Simulation summary

Compound, Functional, d(C–H) at the transition state for the bond being cleaved [Å], Magnitude of the imaginary frequency at the transition state in the rigid-slab approximation [cm⁻¹], net Bader charge of the adsorbate at the transition state [e], ZPE correction to the forward barrier [eV]
the reaction CCH2OH* → CCHOH* + H* on Ru(0001), rev-vdW-DF2, 1.51, 657, -0.46, -0.14